First-principles data

- PtSnO4 (I41md): Boltzmann equation in r²SCAN r2SCAN BTE coherent share of κ_lat at 300 K 2.39 %, highest-to-lowest directional ratio of lattice thermal conductivity κl at 300 K obtained by solving the BTE with r2SCAN force constants 1.49, lowest principal lattice thermal conductivity at 300 K from the phonon Boltzmann equation with r2SCAN force constants 16.66 W/m-K, mean relative phonon linewidth at 300 K (BTE, r2SCAN) 0.85 %, r2SCAN direction-averaged lattice thermal conductivity κL at 300 K 19.38 W/m-K
- Cu2SiSe2S (Cmc21): Boltzmann equation in r²SCAN r2SCAN BTE coherent share of κ_lat at 300 K 2.56 %, highest-to-lowest directional ratio of lattice thermal conductivity κl at 300 K obtained by solving the BTE with r2SCAN force constants 1.18, lowest principal lattice thermal conductivity at 300 K from the phonon Boltzmann equation with r2SCAN force constants 3.99 W/m-K, mean relative phonon linewidth at 300 K (BTE, r2SCAN) 3.26 %, r2SCAN direction-averaged lattice thermal conductivity κL at 300 K 4.23 W/m-K
- zircon GeO₄Th: Boltzmann equation in r²SCAN r2SCAN BTE coherent share of κ_lat at 300 K 2.55 %, highest-to-lowest directional ratio of lattice thermal conductivity κl at 300 K obtained by solving the BTE with r2SCAN force constants 1.14, lowest principal lattice thermal conductivity at 300 K from the phonon Boltzmann equation with r2SCAN force constants 10.68 W/m-K, mean relative phonon linewidth at 300 K (BTE, r2SCAN) 1.29 %, lattice thermal conductivity (κxx + κyy + κzz)/3 at 300 K (r2SCAN, BTE) 11.19 W/m-K, mean phonon thermal conductivity κph at 300 K and 20 nm grain size calculated with the r2SCAN functional 3.84 W/m-K
- cubic AuInZr (No. 216): Boltzmann equation in r²SCAN r2SCAN BTE coherent share of κ_lat at 300 K 0.49 %, highest-to-lowest directional ratio of lattice thermal conductivity κl at 300 K obtained by solving the BTE with r2SCAN force constants 1.00, lowest principal lattice thermal conductivity at 300 K from the phonon Boltzmann equation with r2SCAN force constants 12.79 W/m-K, mean relative phonon linewidth at 300 K (BTE, r2SCAN) 0.53 %, r2SCAN direction-averaged lattice thermal conductivity κL at 300 K 12.79 W/m-K